DFT results

CaSnO3 (space group Pnma) was studied in evGW0 from r2SCAN, where its minimum vertical QP gap in eigenvalue-only self-consistent GW with fixed W (evGW0) equals 5.12 eV. Pb(BF4)Cl (space group Pmn2_1) was studied in evGW0 from r2SCAN, where its minimum vertical QP gap in eigenvalue-only self-consistent GW with fixed W (evGW0) equals 7.46 eV. Within evGW0 from r2SCAN, AgPtO2 (space group P2/m) is found to have a minimum vertical QP gap in eigenvalue-only self-consistent GW with fixed W (evGW0) of 1.84 eV. Sc4C3 (space group I-43d) was studied in evGW0 from r2SCAN, where its minimum vertical QP gap in eigenvalue-only self-consistent GW with fixed W (evGW0) equals 1.09 eV. MgGa2SiN4 (space group Pmn2_1) was studied in evGW0 from r2SCAN, where its minimum vertical QP gap in eigenvalue-only self-consistent GW with fixed W (evGW0) equals 5.19 eV. Experiment gives WO3 (P21/c) a smallest direct gap of 3.5 eV (direct optical gap, photoelectrochemical). Within evGW0 from r2SCAN, monoclinic tungsten trioxide (space group P2_1/c) is found to have a minimum vertical QP gap in eigenvalue-only self-consistent GW with fixed W (evGW0) of 3.30 eV. Within evGW0 from r2SCAN, Ca3Si2O7 (space group Ima2) is found to have a minimum vertical QP gap in eigenvalue-only self-consistent GW with fixed W (evGW0) of 8.18 eV. Within evGW0 from r2SCAN, ordered Mg0.5Zn0.5GeAs2 (space group I-4) is found to have a minimum vertical QP gap in eigenvalue-only self-consistent GW with fixed W (evGW0) of 1.39 eV.